{"compound": "Na2LiSbS4", "space_group": "I-42m", "method": "r²SCAN", "ε(0)": 16.6}